Simulation summary

AM05 predicts that an In_Ca center (site 1 of 3) in Ca5MgS6 (C2/m) (20% In-doped) (remark: doubtful) has a net spin moment of the cell of 0.200 μB and a largest spin moment on one atom of 0.074 μB.
optB88-vdW predicts that a W_Nb center in NbSe2Cl2 (P-1) (1 in every 6 substituted) has a net spin moment of the cell of 0.994 μB and a largest spin moment on one atom of 0.163 μB.
DFT-PBEsol predicts that a F_Cl center in Cu2Te2O5Cl2 (P-4) (1 in every 8 substituted) (remark: not the ground state) has a net spin moment of the cell of 8 μB and a largest spin moment on one atom of 0.629 μB.
DFT-PBEsol gives Rh substituting for Ag in delafossite AgInO2 (R-3m) (1 in 7) a net spin moment of the cell of 2.074 μB.
DFT (LDA) predicts that a W_Co center in Mn2CoAl (F-43m) (25% W-doped) (remark: doubtful: the moment doesn't fit the electron count, so bands are partly filled on this k-mesh) has a net spin moment of the cell of 23.85 μB and a largest spin moment on one atom of 2.968 μB.
DFT-r2SCAN predicts that a neutral Va_O center (3-fold site) in BaFeS2O8 (P-3) (36 atoms per supercell) has a net spin moment of the cell of 12 μB and a largest spin moment on one atom of 3.531 μB.
DFT-r2SCAN predicts that a Mn_B center in chalcopyrite CuBSe2 (1 in every 10 substituted) has a net spin moment of the cell of 4.058 μB and a largest spin moment on one atom of 4.091 μB.
DFT-r2SCAN predicts that Pt substituting for Cu in CuBC4N4 (P-43m) (1 in 4) has a net spin moment of the cell of 1 μB and a largest spin moment on one atom of 0.661 μB.
DFT-r2SCAN predicts that a Pb_Ag center in NaAgV2O4F4 (P2/c) (1 in every 4 substituted) has a net spin moment of the cell of 1 μB and a largest spin moment on one atom of 0.376 μB.
DFT-PBEsol predicts that a W_In center in delafossite CuInO2 (R-3m) (1 in every 7 substituted) (remark: doubtful: the moment doesn't fit the electron count, so bands are partly filled on this k-mesh) has a net spin moment of the cell of 2.032 μB and a largest spin moment on one atom of 1.450 μB.
MS0 gives Sn substituting for S in SO3 (P21/c) (1 in 8) a net spin moment of the cell of 2 μB and a largest spin moment on one atom of 0.748 μB.
DFT-PBEsol gives a neutral F vacancy (site 2 of 6) in CsSnGaF6 (P1) (27-atom cell) a net spin moment of the cell of 1 μB.
DFT-PBEsol predicts that a Sb_Zn center (site 5 of 5) in Mg3Zn5S5Te3 (P3m1) (1 in every 15 substituted) has a net spin moment of the cell of 0.948 μB and a largest spin moment on one atom of 0.318 μB.
DFT-HSE06 predicts that a Ta_Np center (next to 4 O and 2 S) in Np4SO3 (Pm-3m) (12.5% Ta-doped) has a net spin moment of the cell of 28.26 μB and a largest spin moment on one atom of 3.475 μB.
OFR2 gives a Lu_Ba center in BaZrSiO5 (C2/c) (1 in every 4 substituted) a net spin moment of the cell of 1 μB and a largest spin moment on one atom of 0.306 μB.
DFT-r2SCAN predicts that a Pd_Ta center in orthorhombic LaTaO4 (12.5% Pd-doped) has a net spin moment of the cell of 1 μB.
DFT (LDA) predicts that a neutral Fe_Sn center in ZrRuFeSn (F-43m) (32 atoms per supercell) (remark: doubtful: the moment doesn't fit the electron count, so bands are partly filled on this k-mesh) has a net spin moment of the cell of 4.228 μB and a largest spin moment on one atom of 2.948 μB.
DFT-PBEsol gives a neutral Li_Ca center (8-fold site) in Li4Ca3Si2N6 (C2/m) (30 atoms per supercell) (remark: doubtful) a net spin moment of the cell of 0.343 μB and a largest spin moment on one atom of 0.026 μB.
DFT-r2SCAN predicts that a W_V center in VAl2B2O7 (R32) (1 in every 4 substituted) has a net spin moment of the cell of 11 μB and a largest spin moment on one atom of 2.449 μB.
DSH predicts that Al substituting for Po in Cs2PoAt6 (Fm-3m) (1 in 4) (remark: doubtful) has a net spin moment of the cell of 1 μB.
DFT-PBEsol gives an Ir_Hf center in 1T-HfS2 (P-3m1) (1 in every 9 substituted) a net spin moment of the cell of 0.999 μB and a largest spin moment on one atom of 0.318 μB.
TM gives a Si_P center in Mg3Pb3P2TeO14 (P321) (1 in every 4 substituted) a net spin moment of the cell of 0.994 μB and a largest spin moment on one atom of 0.118 μB.
DFT-r2SCAN predicts that a neutral Va_Te center (site 1 of 4) in TiMo2Se2Te4 (P3m1) (36 atoms per supercell) (remark: doubtful: the moment doesn't fit the electron count, so bands are partly filled on this k-mesh) has a net spin moment of the cell of 0.696 μB and a largest spin moment on one atom of 0.078 μB.
r2SCAN+D3(BJ)-ATM predicts that a neutral Va_Hf center (site 2 of 2) in Hf4ZrSe10 (C2/m) (45 atoms per supercell) (remark: doubtful: the moment doesn't fit the electron count, so bands are partly filled on this k-mesh) has a net spin moment of the cell of 1.075 μB and a largest spin moment on one atom of 0.175 μB.